Computed values

Task: estimate the HSE06 hybrid DFT result for substitutional Mg on the Sn site in freestanding 1T-SnS2 monolayer (remark: such sites, shapes and spins missed their lab check).
Answer: net spin moment (charge +2) 0.0 μB, distance from the Mg atom to its nearest neighbour, S (charge +2) 2.44 Å, Bader charge of the Mg atom (charge +2) 1.68 e, net spin moment (charge +1) 1 μB, distance from the Mg atom to its nearest neighbour, S (charge +1) 2.46 Å and Bader charge of the Mg atom (charge +1) 1.67 e

Q: What does RPA+rSE@PBEsol//r2SCAN+rVV10 give for HF over fluorinated β-Ga2O3(010) bearing F at 2.9 nm⁻² in terminal and 8.7 nm⁻² in bridging sites (coverage 0.73 per nm², intact) (remark: not checked against measurements; the surface is metastable, as it has a lower form)?
A: The adsorption energy (negative if bound) is -1.22 eV.

Q: What does GGA-PBEsol give for layered hexagonal phase of AlN containing magnesium at 16.7% and tantalum at 8.33% of the cation sites, constrained to stay flat (clamped to the wurtzite phase's (0001) plane at +3% biaxial strain, one quasi-random Al36Mg8Ta4N48 cell) (remark: not checked against measurements)?
A: The lattice constant a is 3.284 Å and the lattice constant c is 4.297 Å.

Task: estimate the ωB97X-D3(BJ) result for gaseous GaF2(NH2) (name: amidodifluorogallium).
Answer: Ga-F distance (center to ligand) 1.744 Å, Ga-N distance 1.787 Å, F-Ga-F angle 115 degrees, smallest F-Ga-N angle 122 degrees and largest F-Ga-N angle 123 degrees

Q: What does ωB97M-V//ωB97X-D3(BJ) give for the gas-phase addition MoOCl4 + HI → Mo(OH)Cl4I (remark: not checked against measurements)?
A: The reaction enthalpy at 298 K is 91.7 kJ/mol, the Gibbs energy of reaction at 100 °C and 1 bar is 142.7 kJ/mol, the Gibbs energy of reaction at 200 °C and 1 bar is 156.8 kJ/mol, the Gibbs energy of reaction at 300 °C and 1 bar is 170.9 kJ/mol and the Gibbs energy of reaction at 400 °C and 1 bar is 184.9 kJ/mol.

Task: estimate the HSE06 on r2SCAN geometries result for a Zn atom (bonded to 4 O; 2.83 Å from the defect) at interstitial H (charge -1; as H on metal; nearest metals In at 1.8 Å, In at 1.9 Å, Zn at 2.8 Å, Zn at 3.0 Å and Zn at 3.3 Å) in amorphous InGaZnO4 of low density (5.24 g/cm³) (remark: such values missed their lab check; a learned potential made the glass; usually not the lowest form at this charge; includes a lasting rearrangement of the glass; the sign means little, as η is near 1).
Answer: quadrupole coupling C_Q of ⁶⁷Zn -23.6 MHz

Task: estimate the transition-state theory on ωB97M-V//r2SCAN+rVV10 result for the reaction O-H* + HfCl4 → O-HfCl3* + HCl at a full inhibitor layer of 2,2,6,6-tetramethyl-3,5-heptanedione (enol) (bound by Hthd + OH* → C11H19O2* + H2O; 1.4 per nm²) on amorphous SiO2 with 4.1 OH per nm² (1.45 nm² cell, gas at 10 Pa) (remark: not checked against measurements; a higher saddle may lie on the way; an unconfirmed saddle; one patch of a glass that a learned potential made; the reference layer relaxed to a lower form; the slab has a lower form; with estimated vibrations).
Answer: Arrhenius activation energy of the reaction from the adsorbed state (250 °C) 0.60 eV, log10 of the rate constant of the reaction from the adsorbed state in s⁻¹ (250 °C) 7.4, log10 of the reverse rate constant in s⁻¹ (250 °C) 11.2 and log10 of the reaction probability per collision (250 °C) -0.3

Task: estimate the r2SCAN+rVV10 result for the reaction HfCp(NMe2)3 → C11H22HfN3* + H* (by C-H scission; HfCp(NMe2)3 = (cyclopentadienyl)tris(dimethylamido)hafnium) at a full inhibitor layer of methanethiol (bound by MeSH → CH3S* + ½ H2; 6.3 per nm²) on bare ruthenium(0001) (1.57 nm² cell) (remark: an unconfirmed saddle; the inhibitors move aside, over an unknown barrier).
Answer: reacting C-H distance at the transition state 1.93 Å, reacting H-Ru distance at the transition state 1.77 Å and reacting C-Ru distance at the transition state 2.94 Å

Q: What does PBE0-D3(BJ) give for the gas-phase reaction Ru(C2H4)(CO)4 → Ru(CO)4 + C2H4 (remark: this method missed its lab check)?
A: The bond dissociation enthalpy at 298 K is 127.2 kJ/mol and the reaction entropy at 298 K and 1 bar is 171 J/(mol K).

Task: estimate the ωB97X-D3(BJ) result for gaseous Ni(MeCp)H (name: hydrido(methylcyclopentadienyl)nickel).
Answer: shortest Ni-C distance (center to ligand) 2.164 Å, longest Ni-C distance (center to ligand) 2.198 Å, Ni-H distance (center to ligand) 1.540 Å and H-Ni-MeCp angle 145 degrees

Q: What does LAK on r2SCAN geometries give for an O atom (bonded to 1 In, 1 Ga and 1 Zn; 3.62 Å from the defect) at interstitial H (charge +1; as a hydroxyl; nearest metals Zn at 2.5 Å, In at 2.5 Å, Ga at 2.5 Å, Zn at 2.6 Å and In at 2.7 Å) in a-In–Ga–Zn–O with cation ratio In:Ga:Zn = 1:3:2 (remark: such values missed their lab check; a learned potential made the glass)?
A: The quadrupole coupling C_Q of ¹⁷O is -2.11 MHz.

Q: What does ωB97M-V//PBE0-D3(BJ) give for the gas-phase reaction Rh(C2H4)2(acac) → Rh(C2H4)2 + acac (acac: acetylacetonate) (remark: not checked against measurements; unsure, as CCSD(T) disagrees)?
A: The reaction enthalpy at 298 K is 351.1 kJ/mol.

Q: What does HSE06 + Boltzmann transport with a constant relaxation time give for SrTl2 (P63/mmc) (r2SCAN structure) (remark: the same calculation in r2SCAN missed its lab check on Hall coefficients for a constant mean free path)?
A: The ordinary weak-field Hall coefficient at 295 K (negative if electron-like) (field along a) is -28.2 ×10⁻¹⁰ m³/C, the ordinary weak-field Hall coefficient at 295 K (negative if electron-like) (field along c) is -26.2 ×10⁻¹⁰ m³/C and the ordinary weak-field Hall coefficient at 295 K (negative if electron-like) (averaged over directions) is -27.6 ×10⁻¹⁰ m³/C.

Q: What does ωB97M-V//ωB97X-D3(BJ) give for the gas-phase EI fragmentation OsO2Cl + e⁻ → [OsO2]⁺ + Cl + 2e⁻ (remark: not checked against measurements; spin-contaminated)?
A: The thermochemical threshold energy at 0 K is 14.08 eV.

Task: estimate the PBEsol ΔSCF on r2SCAN+rVV10 geometries result for a Cl atom (bonded to Hf of the surface) of reacted Si2Cl6 (split into Cl4Si2 (on Hf and O) and 2 × Cl (on Hf)) on bare monoclinic HfO2(-111) (coverage 0.76 per nm²) (remark: not checked against measurements; other products may be lower).
Answer: core-level Cl 2p3/2 binding-energy shift (relative to Cl bonded to Si in gaseous Si2Cl6) -3.28 eV

Task: estimate the r2SCAN + one-dimensional multiphonon theory with HSE06 coupling result for V_{C}–V_{Si} in 4H-silicon carbide (on the hexagonal site of Si and the quasi-cubic site of C, net spin 2 μB at charge 0 and 1 μB at charge -1, in a metastable form at charge -1) (remark: the spin is unsure; from an extrapolated curve; other routes probably dominate; such values missed their lab check badly, and real capture can be far faster).
Answer: direct multiphonon capture cross-section at 300 K (electron capture at charge 0) 1.9e-18 cm²

Task: estimate the PBE0-D3(BJ) result for the gas-phase reaction In(OMe)3 → InH(OMe)2 + HCHO.
Answer: magnitude of the transition state's imaginary frequency 576 cm-1, C-H distance in the transition state (breaking bond) 1.718 Å, In-O distance in the transition state (breaking bond) 2.275 Å and In-H distance in the transition state (forming bond) 1.853 Å

Task: estimate the r2SCAN meta-GGA result for hydrogen at a Σ3 (110) twist grain boundary in body-centered cubic molybdenum (1.19 solute atoms per nm²) (remark: this method missed its lab check).
Answer: segregation energy from its most stable site in bulk Mo (negative if bound) (most stable site) -0.56 eV

Task: estimate the r2SCAN+rVV10 result for single Sn atom on S-deficient freestanding monolayer 1T-TiS2, one S atom removed from the top surface (where it lands from above) (remark: the spin state depends on the k-mesh).
Answer: Hirshfeld moment of Sn 0.09 μB and net spin moment 1.17 μB

Q: What does harmonic transition-state theory on RPBE//rev-vdW-DF2 give for loss of one H atom from adsorbed CH3CC to the surface, forming CH2CC* and H*, on Al-terminated Al3Ti(110)?
A: The log10 of the forward rate constant in s⁻¹ (200 °C) is 0.7, the log10 of the forward rate constant in s⁻¹ (300 °C) is 2.8, the log10 of the forward rate constant in s⁻¹ (400 °C) is 4.3 and the log10 of the backward rate constant in s⁻¹ (300 °C, per site at unit coverages) is 5.3.

Q: What does optB88-vdW//rev-vdW-DF2 give for Ir(C2H4)Cp adsorbed on Ir(211) (remark: the same calculation in rev-vdW-DF2 missed its lab check)?
A: The formation energy (against Ir(s), CH4(g) and H2(g)) is 5.05 eV.

Task: estimate the RPBE//rev-vdW-DF2 result for the decomposition of surface-bound CH3C to surface-bound CH2C and hydrogen adatom on Cu(111).
Answer: activation barrier from the adsorbed reactant 1.36 eV

Task: estimate the r2SCAN+rVV10 result for W_4/ML-WSe2 (ML = monolayer) (lowest flat-lying form).
Answer: shortest W-W distance within the cluster 2.32 Å, shortest distance to a surface Se atom 2.53 Å, net Bader charge on the cluster 0.76 e, net Hirshfeld spin moment on the cluster 1.2 μB and adhesion energy against the free cluster frozen in this shape (positive if bound) 2.87 eV

Task: estimate the ωB97M-V//ωB97X-D3(BJ) result for the gas-phase dissociative electron attachment e⁻ + RuClBr3 → RuBr3 + Cl⁻ (remark: not checked against measurements).
Answer: thermochemical threshold energy at 0 K -1.12 eV